Relaxed structures from a DFT study of H2O adsorbed on Ir(111) precovered with 2.9 CH2CHCH2 per nm²

They can include metastable forms and reference structures, such as a clean host or a free molecule. Learned potentials proposed many of the starting structures, and made any amorphous part.

A slab (C9H17Ir96O), relaxed in rev-vdW-DF2 with the first 64 atoms held:
123
Lattice="10.9144 0 0 -5.4572 9.4522 0 0 0 27.5" pbc="T T F"
Ir 1.364 0.788 6
Ir 4.093 0.788 6
Ir 6.822 0.788 6
Ir 9.55 0.788 6
Ir 0 3.151 6
Ir 2.729 3.151 6
Ir 5.457 3.151 6
Ir 8.186 3.151 6
Ir -1.364 5.514 6
Ir 1.364 5.514 6
Ir 4.093 5.514 6
Ir 6.822 5.514 6
Ir -2.729 7.877 6
Ir 0 7.877 6
Ir 2.729 7.877 6
Ir 5.457 7.877 6
Ir 0 0 8.228
Ir 2.729 0 8.228
Ir 5.457 0 8.228
Ir 8.186 0 8.228
Ir -1.364 2.363 8.228
Ir 1.364 2.363 8.228
Ir 4.093 2.363 8.228
Ir 6.822 2.363 8.228
Ir -2.729 4.726 8.228
Ir 0 4.726 8.228
Ir 2.729 4.726 8.228
Ir 5.457 4.726 8.228
Ir -4.093 7.089 8.228
Ir -1.364 7.089 8.228
Ir 1.364 7.089 8.228
Ir 4.093 7.089 8.228
Ir 0 1.575 10.456
Ir 2.729 1.575 10.456
Ir 5.457 1.575 10.456
Ir 8.186 1.575 10.456
Ir -1.364 3.938 10.456
Ir 1.364 3.938 10.456
Ir 4.093 3.938 10.456
Ir 6.822 3.938 10.456
Ir -2.729 6.301 10.456
Ir 0 6.301 10.456
Ir 2.729 6.301 10.456
Ir 5.457 6.301 10.456
Ir -4.093 8.665 10.456
Ir -1.364 8.665 10.456
Ir 1.364 8.665 10.456
Ir 4.093 8.665 10.456
Ir 1.364 0.788 12.684
Ir 4.093 0.788 12.684
Ir 6.822 0.788 12.684
Ir 9.55 0.788 12.684
Ir 0 3.151 12.684
Ir 2.729 3.151 12.684
Ir 5.457 3.151 12.684
Ir 8.186 3.151 12.684
Ir -1.364 5.514 12.684
Ir 1.364 5.514 12.684
Ir 4.093 5.514 12.684
Ir 6.822 5.514 12.684
Ir -2.729 7.877 12.684
Ir 0 7.877 12.684
Ir 2.729 7.877 12.684
Ir 5.457 7.877 12.684
Ir -1.332 2.359 14.924
Ir 1.364 2.351 14.922
Ir 4.085 2.356 14.911
Ir 6.824 2.362 14.905
Ir -2.72 4.731 14.89
Ir 0.008 4.726 14.894
Ir 2.737 4.737 14.884
Ir 5.46 4.735 14.891
Ir -4.081 7.077 14.945
Ir -1.362 7.073 14.925
Ir 1.366 7.07 14.929
Ir 4.104 7.093 14.923
Ir -0.005 9.446 14.893
Ir 2.744 9.44 14.893
Ir 5.452 9.447 14.922
Ir -2.744 9.451 14.894
Ir -1.359 3.915 17.05
Ir 4.095 3.923 17.043
Ir 1.338 8.687 17.04
Ir 5.466 1.564 17.094
Ir 8.176 1.582 17.061
Ir 6.823 3.921 17.056
Ir 1.39 3.968 17.051
Ir -4.096 8.643 17.051
Ir -1.365 8.688 17.051
Ir 4.042 8.687 17.143
Ir 2.743 1.582 17.165
Ir 5.467 6.25 17.161
Ir -2.74 6.311 17.188
Ir 0.039 6.313 17.186
Ir 2.761 6.287 17.187
Ir 0.001 1.586 17.288
C 4.893 6.165 19.21
C 3.523 6.755 19.172
C 3.573 8.248 19.185
C 1.006 1.025 19.276
C 2.393 1.516 19.264
C -1.339 5.678 19.279
C -2.612 6.342 19.329
C -0.054 6.318 19.332
C -0.14 1.862 19.42
H -1.36 4.58 19.366
O 5.618 1.709 19.546
H 6.577 1.903 19.451
H 2.623 8.712 19.492
H -4.584 9.399 19.452
H 5.201 2.596 19.565
H 4.914 5.13 19.582
H 3.11 0.821 19.719
H 2.496 2.53 19.677
H 0.04 2.901 19.716
H 0.761 5.697 19.716
H 7.482 5.738 19.726
H -0.043 7.347 19.71
H -2.598 7.372 19.704
H 9.848 1.434 19.808
H 2.777 6.286 19.837
H 5.616 6.782 19.77
H 4.396 8.65 19.801

A slab (C9H17Ir96O), relaxed in rev-vdW-DF2 with the first 64 atoms held:
123
Lattice="10.9144 0 0 -5.4572 9.4522 0 0 0 27.5" pbc="T T F"
Ir 1.364 0.788 6
Ir 4.093 0.788 6
Ir 6.822 0.788 6
Ir 9.55 0.788 6
Ir 0 3.151 6
Ir 2.729 3.151 6
Ir 5.457 3.151 6
Ir 8.186 3.151 6
Ir -1.364 5.514 6
Ir 1.364 5.514 6
Ir 4.093 5.514 6
Ir 6.822 5.514 6
Ir -2.729 7.877 6
Ir 0 7.877 6
Ir 2.729 7.877 6
Ir 5.457 7.877 6
Ir 0 0 8.228
Ir 2.729 0 8.228
Ir 5.457 0 8.228
Ir 8.186 0 8.228
Ir -1.364 2.363 8.228
Ir 1.364 2.363 8.228
Ir 4.093 2.363 8.228
Ir 6.822 2.363 8.228
Ir -2.729 4.726 8.228
Ir 0 4.726 8.228
Ir 2.729 4.726 8.228
Ir 5.457 4.726 8.228
Ir -4.093 7.089 8.228
Ir -1.364 7.089 8.228
Ir 1.364 7.089 8.228
Ir 4.093 7.089 8.228
Ir 0 1.575 10.456
Ir 2.729 1.575 10.456
Ir 5.457 1.575 10.456
Ir 8.186 1.575 10.456
Ir -1.364 3.938 10.456
Ir 1.364 3.938 10.456
Ir 4.093 3.938 10.456
Ir 6.822 3.938 10.456
Ir -2.729 6.301 10.456
Ir 0 6.301 10.456
Ir 2.729 6.301 10.456
Ir 5.457 6.301 10.456
Ir -4.093 8.665 10.456
Ir -1.364 8.665 10.456
Ir 1.364 8.665 10.456
Ir 4.093 8.665 10.456
Ir 1.364 0.788 12.684
Ir 4.093 0.788 12.684
Ir 6.822 0.788 12.684
Ir 9.55 0.788 12.684
Ir 0 3.151 12.684
Ir 2.729 3.151 12.684
Ir 5.457 3.151 12.684
Ir 8.186 3.151 12.684
Ir -1.364 5.514 12.684
Ir 1.364 5.514 12.684
Ir 4.093 5.514 12.684
Ir 6.822 5.514 12.684
Ir -2.729 7.877 12.684
Ir 0 7.877 12.684
Ir 2.729 7.877 12.684
Ir 5.457 7.877 12.684
Ir 8.185 0.005 14.899
Ir -1.365 2.372 14.918
Ir 1.375 2.36 14.899
Ir 4.093 2.35 14.899
Ir 6.832 2.356 14.902
Ir -2.712 4.72 14.9
Ir -0.007 4.712 14.92
Ir 2.738 4.738 14.909
Ir 5.461 4.728 14.908
Ir -1.357 7.101 14.92
Ir 1.386 7.079 14.922
Ir 4.092 7.073 14.908
Ir 6.821 7.078 14.894
Ir -2.711 9.447 14.917
Ir -0.009 9.439 14.903
Ir 5.457 9.445 14.877
Ir 0.037 1.543 17.047
Ir 5.49 1.575 17.049
Ir 1.387 3.92 17.049
Ir -4.12 8.646 17.04
Ir 4.107 8.69 17.036
Ir 4.11 3.904 17.055
Ir 6.809 3.948 17.056
Ir -2.731 6.299 17.051
Ir 0.011 6.297 17.056
Ir 1.374 8.669 17.062
Ir 2.716 1.572 17.192
Ir 8.206 1.554 17.173
Ir 5.477 6.291 17.178
Ir -1.346 3.945 17.269
Ir 2.718 6.301 17.305
Ir -1.349 8.643 17.287
C 4.019 0.223 19.311
C 2.867 1.142 19.272
C 8.468 1.882 19.266
C 8.681 3.338 19.303
C 5.072 6.396 19.272
C 3.654 6.803 19.303
C -0.963 3.972 19.404
C 2.553 5.906 19.426
C -1.532 8.258 19.415
H 4.991 0.68 19.533
H 5.374 3.108 19.451
H 7.795 3.946 19.521
H 3.457 7.862 19.513
H 1.93 0.679 19.614
H 9.34 1.308 19.614
H -0.092 3.358 19.659
H 2.752 4.857 19.665
H 5.261 5.409 19.713
H 5.736 7.155 19.706
H -2.498 7.808 19.663
H 7.548 1.576 19.778
H 3.046 2.09 19.797
H -0.923 4.997 19.782
H 1.608 6.287 19.822
H -0.665 7.708 19.791
O 5.596 3.079 20.413
H 4.739 3.144 20.868

A slab (C9H17Ir96O), relaxed in rev-vdW-DF2 with the first 64 atoms held:
123
Lattice="10.9144 0 0 -5.4572 9.4522 0 0 0 27.5" pbc="T T F"
Ir 1.364 0.788 6
Ir 4.093 0.788 6
Ir 6.822 0.788 6
Ir 9.55 0.788 6
Ir 0 3.151 6
Ir 2.729 3.151 6
Ir 5.457 3.151 6
Ir 8.186 3.151 6
Ir -1.364 5.514 6
Ir 1.364 5.514 6
Ir 4.093 5.514 6
Ir 6.822 5.514 6
Ir -2.729 7.877 6
Ir 0 7.877 6
Ir 2.729 7.877 6
Ir 5.457 7.877 6
Ir 0 0 8.228
Ir 2.729 0 8.228
Ir 5.457 0 8.228
Ir 8.186 0 8.228
Ir -1.364 2.363 8.228
Ir 1.364 2.363 8.228
Ir 4.093 2.363 8.228
Ir 6.822 2.363 8.228
Ir -2.729 4.726 8.228
Ir 0 4.726 8.228
Ir 2.729 4.726 8.228
Ir 5.457 4.726 8.228
Ir -4.093 7.089 8.228
Ir -1.364 7.089 8.228
Ir 1.364 7.089 8.228
Ir 4.093 7.089 8.228
Ir 0 1.575 10.456
Ir 2.729 1.575 10.456
Ir 5.457 1.575 10.456
Ir 8.186 1.575 10.456
Ir -1.364 3.938 10.456
Ir 1.364 3.938 10.456
Ir 4.093 3.938 10.456
Ir 6.822 3.938 10.456
Ir -2.729 6.301 10.456
Ir 0 6.301 10.456
Ir 2.729 6.301 10.456
Ir 5.457 6.301 10.456
Ir -4.093 8.665 10.456
Ir -1.364 8.665 10.456
Ir 1.364 8.665 10.456
Ir 4.093 8.665 10.456
Ir 1.364 0.788 12.684
Ir 4.093 0.788 12.684
Ir 6.822 0.788 12.684
Ir 9.55 0.788 12.684
Ir 0 3.151 12.684
Ir 2.729 3.151 12.684
Ir 5.457 3.151 12.684
Ir 8.186 3.151 12.684
Ir -1.364 5.514 12.684
Ir 1.364 5.514 12.684
Ir 4.093 5.514 12.684
Ir 6.822 5.514 12.684
Ir -2.729 7.877 12.684
Ir 0 7.877 12.684
Ir 2.729 7.877 12.684
Ir 5.457 7.877 12.684
Ir 2.741 0.005 14.916
Ir 8.201 -0.001 14.916
Ir -1.364 2.364 14.921
Ir 1.372 2.359 14.907
Ir 4.093 2.362 14.901
Ir 6.835 2.353 14.912
Ir -2.711 4.721 14.897
Ir -0.011 4.711 14.921
Ir 2.736 4.737 14.899
Ir 5.467 4.727 14.907
Ir -1.356 7.11 14.922
Ir 1.379 7.09 14.899
Ir 4.096 7.083 14.916
Ir 6.82 7.085 14.891
Ir 0.001 9.449 14.903
Ir 5.452 9.44 14.888
Ir -4.09 8.658 17.034
Ir 1.36 8.674 17.049
Ir 0.032 1.543 17.051
Ir 5.486 1.587 17.051
Ir 1.395 3.934 17.059
Ir 4.102 3.947 17.064
Ir 6.809 3.952 17.055
Ir -2.714 6.303 17.05
Ir 0.013 6.297 17.056
Ir 2.718 1.592 17.188
Ir 8.21 1.556 17.168
Ir 2.694 6.304 17.162
Ir 5.511 6.294 17.173
Ir 4.11 8.635 17.181
Ir -1.34 3.943 17.264
Ir -1.343 8.649 17.274
C 2.877 6.892 19.205
C 5.357 6.917 19.205
C 4.11 7.736 19.175
C 4.051 0.324 19.301
C 2.882 1.211 19.28
C 8.423 1.898 19.265
C 8.652 3.351 19.296
H 5.275 3.489 19.42
C -0.981 3.963 19.404
C -1.452 8.357 19.415
H 5.015 0.817 19.487
H 7.772 3.971 19.505
H 1.984 7.436 19.544
H 6.241 7.491 19.523
H 1.958 0.732 19.634
H 9.28 1.32 19.637
H -0.123 3.335 19.665
H -2.398 7.888 19.705
H 7.488 1.607 19.76
H 3.066 2.17 19.78
H -0.922 4.989 19.775
H 2.985 5.953 19.776
H 5.285 5.992 19.801
H -0.562 7.839 19.783
H 4.099 8.632 19.82
O 5.423 3.304 20.378
H 4.845 3.932 20.842

A slab (C9H17Ir96O), relaxed in rev-vdW-DF2 with the first 64 atoms held:
123
Lattice="10.9144 0 0 -5.4572 9.4522 0 0 0 27.5" pbc="T T F"
Ir 1.364 0.788 6
Ir 4.093 0.788 6
Ir 6.822 0.788 6
Ir 9.55 0.788 6
Ir 0 3.151 6
Ir 2.729 3.151 6
Ir 5.457 3.151 6
Ir 8.186 3.151 6
Ir -1.364 5.514 6
Ir 1.364 5.514 6
Ir 4.093 5.514 6
Ir 6.822 5.514 6
Ir -2.729 7.877 6
Ir 0 7.877 6
Ir 2.729 7.877 6
Ir 5.457 7.877 6
Ir 0 0 8.228
Ir 2.729 0 8.228
Ir 5.457 0 8.228
Ir 8.186 0 8.228
Ir -1.364 2.363 8.228
Ir 1.364 2.363 8.228
Ir 4.093 2.363 8.228
Ir 6.822 2.363 8.228
Ir -2.729 4.726 8.228
Ir 0 4.726 8.228
Ir 2.729 4.726 8.228
Ir 5.457 4.726 8.228
Ir -4.093 7.089 8.228
Ir -1.364 7.089 8.228
Ir 1.364 7.089 8.228
Ir 4.093 7.089 8.228
Ir 0 1.575 10.456
Ir 2.729 1.575 10.456
Ir 5.457 1.575 10.456
Ir 8.186 1.575 10.456
Ir -1.364 3.938 10.456
Ir 1.364 3.938 10.456
Ir 4.093 3.938 10.456
Ir 6.822 3.938 10.456
Ir -2.729 6.301 10.456
Ir 0 6.301 10.456
Ir 2.729 6.301 10.456
Ir 5.457 6.301 10.456
Ir -4.093 8.665 10.456
Ir -1.364 8.665 10.456
Ir 1.364 8.665 10.456
Ir 4.093 8.665 10.456
Ir 1.364 0.788 12.684
Ir 4.093 0.788 12.684
Ir 6.822 0.788 12.684
Ir 9.55 0.788 12.684
Ir 0 3.151 12.684
Ir 2.729 3.151 12.684
Ir 5.457 3.151 12.684
Ir 8.186 3.151 12.684
Ir -1.364 5.514 12.684
Ir 1.364 5.514 12.684
Ir 4.093 5.514 12.684
Ir 6.822 5.514 12.684
Ir -2.729 7.877 12.684
Ir 0 7.877 12.684
Ir 2.729 7.877 12.684
Ir 5.457 7.877 12.684
Ir 0.012 0.014 14.925
Ir -1.352 2.37 14.909
Ir 1.355 2.357 14.903
Ir 4.095 2.37 14.9
Ir 6.832 2.366 14.888
Ir -2.713 4.731 14.93
Ir 0.002 4.716 14.896
Ir 2.741 4.73 14.917
Ir 5.454 4.724 14.896
Ir -4.081 7.078 14.908
Ir -1.364 7.089 14.921
Ir 1.379 7.073 14.914
Ir 4.091 7.078 14.902
Ir -0.019 9.432 14.926
Ir 2.737 9.446 14.882
Ir -2.715 9.451 14.893
Ir 2.753 1.586 17.047
Ir 8.162 1.556 17.047
Ir 1.368 3.935 17.04
Ir 0.037 6.281 17.048
Ir 5.488 6.31 17.046
Ir -4.097 8.668 17.046
Ir 5.474 1.588 17.059
Ir 6.821 3.928 17.069
Ir 1.393 8.673 17.062
Ir 4.093 8.666 17.06
Ir -1.344 3.931 17.16
Ir 4.11 3.915 17.181
Ir -2.712 6.284 17.165
Ir 0.015 1.547 17.307
Ir 2.742 6.319 17.309
Ir -1.342 8.678 17.264
C -0.852 2.132 19.307
C -1.134 3.576 19.257
C 3.91 4.279 19.273
C 3.67 5.734 19.296
C -2.553 6.634 19.261
C -2.339 8.086 19.277
C 0.446 1.559 19.428
C 2.392 6.349 19.439
H -3.225 8.713 19.443
C -1.065 8.707 19.414
H 9.204 1.493 19.54
H 4.551 6.366 19.48
H 6.817 0.891 19.595
H -0.311 4.193 19.648
H 1.293 2.207 19.675
H 6.665 2.387 19.694
H 3.065 3.695 19.665
H -2.086 3.836 19.737
H 1.542 5.72 19.724
H -1.701 6.075 19.665
H -3.497 6.325 19.731
H -0.224 8.074 19.714
H 4.446 0.28 19.786
H 0.517 0.545 19.829
H 4.845 3.989 19.77
H 2.346 7.374 19.818
O 6.772 1.602 20.268

A slab (C9H17Ir96O), relaxed in rev-vdW-DF2 with the first 64 atoms held:
123
Lattice="10.9144 0 0 -5.4572 9.4522 0 0 0 27.5" pbc="T T F"
Ir 1.364 0.788 6
Ir 4.093 0.788 6
Ir 6.822 0.788 6
Ir 9.55 0.788 6
Ir 0 3.151 6
Ir 2.729 3.151 6
Ir 5.457 3.151 6
Ir 8.186 3.151 6
Ir -1.364 5.514 6
Ir 1.364 5.514 6
Ir 4.093 5.514 6
Ir 6.822 5.514 6
Ir -2.729 7.877 6
Ir 0 7.877 6
Ir 2.729 7.877 6
Ir 5.457 7.877 6
Ir 0 0 8.228
Ir 2.729 0 8.228
Ir 5.457 0 8.228
Ir 8.186 0 8.228
Ir -1.364 2.363 8.228
Ir 1.364 2.363 8.228
Ir 4.093 2.363 8.228
Ir 6.822 2.363 8.228
Ir -2.729 4.726 8.228
Ir 0 4.726 8.228
Ir 2.729 4.726 8.228
Ir 5.457 4.726 8.228
Ir -4.093 7.089 8.228
Ir -1.364 7.089 8.228
Ir 1.364 7.089 8.228
Ir 4.093 7.089 8.228
Ir 0 1.575 10.456
Ir 2.729 1.575 10.456
Ir 5.457 1.575 10.456
Ir 8.186 1.575 10.456
Ir -1.364 3.938 10.456
Ir 1.364 3.938 10.456
Ir 4.093 3.938 10.456
Ir 6.822 3.938 10.456
Ir -2.729 6.301 10.456
Ir 0 6.301 10.456
Ir 2.729 6.301 10.456
Ir 5.457 6.301 10.456
Ir -4.093 8.665 10.456
Ir -1.364 8.665 10.456
Ir 1.364 8.665 10.456
Ir 4.093 8.665 10.456
Ir 1.364 0.788 12.684
Ir 4.093 0.788 12.684
Ir 6.822 0.788 12.684
Ir 9.55 0.788 12.684
Ir 0 3.151 12.684
Ir 2.729 3.151 12.684
Ir 5.457 3.151 12.684
Ir 8.186 3.151 12.684
Ir -1.364 5.514 12.684
Ir 1.364 5.514 12.684
Ir 4.093 5.514 12.684
Ir 6.822 5.514 12.684
Ir -2.729 7.877 12.684
Ir 0 7.877 12.684
Ir 2.729 7.877 12.684
Ir 5.457 7.877 12.684
Ir 2.739 0.005 14.915
Ir 5.457 0.001 14.895
Ir 8.199 0.01 14.933
Ir 1.383 2.347 14.932
Ir 4.088 2.368 14.903
Ir 6.837 2.351 14.927
Ir 9.549 2.361 14.911
Ir -2.714 4.715 14.895
Ir -0.002 4.713 14.908
Ir 2.733 4.737 14.896
Ir 5.462 4.734 14.899
Ir -1.36 7.1 14.91
Ir 1.379 7.09 14.903
Ir 4.093 7.083 14.916
Ir 6.815 7.082 14.895
Ir 5.45 9.442 14.892
Ir 5.467 1.596 17.047
Ir -4.092 8.658 17.033
Ir 1.338 8.664 17.046
Ir 0.024 1.548 17.051
Ir 1.376 3.951 17.06
Ir 4.095 3.962 17.062
Ir 6.809 3.958 17.057
Ir -2.712 6.297 17.056
Ir -0.002 6.294 17.067
Ir -1.362 3.951 17.156
Ir 2.688 6.304 17.169
Ir 5.512 6.294 17.186
Ir -1.361 8.639 17.168
Ir 4.105 8.627 17.165
Ir 2.726 1.597 17.289
Ir 8.183 1.564 17.281
C 2.894 6.906 19.206
C 5.376 6.991 19.197
C 4.108 7.78 19.169
C 3.698 0.943 19.296
C 9.124 2.126 19.277
C -1.532 3.576 19.256
C -1.53 8.945 19.269
C 7.833 1.539 19.42
C 2.426 1.572 19.428
H 9.997 1.481 19.455
H 4.571 1.576 19.493
H 5.24 3.908 19.474
H 6.253 7.594 19.479
H 1.987 7.423 19.552
H 1.57 0.947 19.706
H 7.008 2.187 19.724
H -0.576 3.856 19.718
H -2.363 4.173 19.657
H -2.368 8.351 19.658
H -0.581 8.648 19.736
H 7.764 0.511 19.785
H 2.399 2.591 19.823
H 3.029 5.971 19.779
H 5.343 6.09 19.831
H 4.085 8.667 19.828
O 5.286 3.582 20.404
H 4.895 4.291 20.94

A slab (C9H15Ir96), relaxed in rev-vdW-DF2 with the first 64 atoms held:
120
Lattice="10.9144 0 0 -5.4572 9.4522 0 0 0 27.5" pbc="T T F"
Ir 1.364 0.788 6
Ir 4.093 0.788 6
Ir 6.822 0.788 6
Ir 9.55 0.788 6
Ir 0 3.151 6
Ir 2.729 3.151 6
Ir 5.457 3.151 6
Ir 8.186 3.151 6
Ir -1.364 5.514 6
Ir 1.364 5.514 6
Ir 4.093 5.514 6
Ir 6.822 5.514 6
Ir -2.729 7.877 6
Ir 0 7.877 6
Ir 2.729 7.877 6
Ir 5.457 7.877 6
Ir 0 0 8.228
Ir 2.729 0 8.228
Ir 5.457 0 8.228
Ir 8.186 0 8.228
Ir -1.364 2.363 8.228
Ir 1.364 2.363 8.228
Ir 4.093 2.363 8.228
Ir 6.822 2.363 8.228
Ir -2.729 4.726 8.228
Ir 0 4.726 8.228
Ir 2.729 4.726 8.228
Ir 5.457 4.726 8.228
Ir -4.093 7.089 8.228
Ir -1.364 7.089 8.228
Ir 1.364 7.089 8.228
Ir 4.093 7.089 8.228
Ir 0 1.575 10.456
Ir 2.729 1.575 10.456
Ir 5.457 1.575 10.456
Ir 8.186 1.575 10.456
Ir -1.364 3.938 10.456
Ir 1.364 3.938 10.456
Ir 4.093 3.938 10.456
Ir 6.822 3.938 10.456
Ir -2.729 6.301 10.456
Ir 0 6.301 10.456
Ir 2.729 6.301 10.456
Ir 5.457 6.301 10.456
Ir -4.093 8.665 10.456
Ir -1.364 8.665 10.456
Ir 1.364 8.665 10.456
Ir 4.093 8.665 10.456
Ir 1.364 0.788 12.684
Ir 4.093 0.788 12.684
Ir 6.822 0.788 12.684
Ir 9.55 0.788 12.684
Ir 0 3.151 12.684
Ir 2.729 3.151 12.684
Ir 5.457 3.151 12.684
Ir 8.186 3.151 12.684
Ir -1.364 5.514 12.684
Ir 1.364 5.514 12.684
Ir 4.093 5.514 12.684
Ir 6.822 5.514 12.684
Ir -2.729 7.877 12.684
Ir 0 7.877 12.684
Ir 2.729 7.877 12.684
Ir 5.457 7.877 12.684
Ir 0.011 0.014 14.922
Ir -1.353 2.371 14.909
Ir 1.354 2.355 14.905
Ir 4.095 2.368 14.902
Ir 6.832 2.366 14.888
Ir -2.713 4.731 14.929
Ir 0.002 4.714 14.895
Ir 2.74 4.729 14.916
Ir 5.454 4.724 14.896
Ir -4.08 7.078 14.908
Ir -1.362 7.09 14.921
Ir 1.38 7.073 14.915
Ir 4.091 7.077 14.901
Ir -0.017 9.434 14.922
Ir 2.737 9.445 14.881
Ir -2.713 9.45 14.894
Ir 2.752 1.585 17.05
Ir 8.155 1.555 17.049
Ir 1.367 3.933 17.043
Ir 0.036 6.277 17.047
Ir 5.49 6.312 17.047
Ir -4.097 8.669 17.045
Ir 5.479 1.588 17.062
Ir 6.821 3.928 17.066
Ir 1.394 8.672 17.058
Ir 4.092 8.664 17.058
Ir -1.347 3.933 17.157
Ir 4.11 3.913 17.176
Ir -2.712 6.29 17.17
Ir 0.01 1.547 17.31
Ir 2.742 6.315 17.309
Ir -1.342 8.678 17.274
C -0.899 2.117 19.292
C -1.177 3.564 19.253
C 3.936 4.276 19.268
C 3.684 5.729 19.293
C -2.521 6.67 19.259
C -2.272 8.121 19.282
C 0.396 1.538 19.434
C 2.402 6.337 19.439
C -0.981 8.71 19.408
H 9.152 1.467 19.489
H 4.561 6.367 19.474
H -3.14 8.764 19.476
H 1.235 2.186 19.706
H 3.099 3.686 19.669
H -2.139 3.825 19.713
H 4.885 3.992 19.742
H -0.358 4.172 19.666
H 1.557 5.702 19.724
H -1.678 6.091 19.659
H -3.466 6.383 19.742
H -0.144 8.062 19.686
H 4.557 0.286 19.771
H 0.461 0.519 19.824
H 2.35 7.362 19.816
